When BiAlWO₆ (bismuth aluminum tungsten oxide) in Pna2₁ is calculated with r2SCAN meta-GGA, the heat of formation is -2.34 eV/atom.

We ran r2SCAN+D4 on GeSeS in P2₁/c and found that its heat of formation is -0.34 eV/atom.

When Ni₂Cu₂Be₃Si (nickel copper beryllium silicide) in Pn3̄m is calculated with r2SCAN meta-GGA, the heat of formation is -0.27 eV/atom.

When GaAlSe₃ (gallium aluminum selenide) in I4₁/amd is calculated with r2SCAN+rVV10, the heat of formation is -0.82 eV/atom.

When BaSrSi₂P₄ in I4̄ is calculated with HSEsol, the heat of formation is -0.79 eV/atom.

We ran HSE06 hybrid DFT on BaBON in R3̄c and found that its heat of formation is -1.94 eV/atom.

When Cu16In8Al8GeS31 in P1 is calculated with r2SCANh, the heat of formation is -0.80 eV/atom.

When langbeinite-type Rb₂Mg₂(SO₄)₃ is calculated with r2SCAN meta-GGA, the heat of formation is -2.13 eV/atom.

We ran HSE06+D3 on ordered Ge₀.₁₂₅Si₀.₈₇₅ in I4̄2m and found that its heat of formation is 0.01 eV/atom.

When BaLa₃Al₄O₁₂ (barium lanthanum aluminum oxide) in Im3̄m is calculated with r2SCAN meta-GGA, the heat of formation is -3.41 eV/atom.

We ran r2SCAN meta-GGA on Sc₂TiTa₂Si₄ (scandium titanium tantalum silicide) in Pnma and found that its heat of formation is -0.82 eV/atom.

When Ag₃₂O₁₆N₁₆SeS₇ in P1 is calculated with r2SCANh, the heat of formation is 0.00 eV/atom.

We ran r2SCAN meta-GGA on Ca₂MgMoO₆ (calcium magnesium molybdenum oxide) in P1̄ and found that its heat of formation is -2.80 eV/atom.

When ordered BaTe₁.₅Se₁.₅ in Cm is calculated with r2SCAN meta-GGA, the heat of formation is -1.20 eV/atom.

When Nb₅Bi₂Te₂ (niobium bismuth telluride) in Pmna is calculated with r2SCAN+rVV10, the heat of formation is -0.21 eV/atom.

When MgVSiO₄ in P4₁22 is calculated with r2SCAN+U, the heat of formation is -2.86 eV/atom.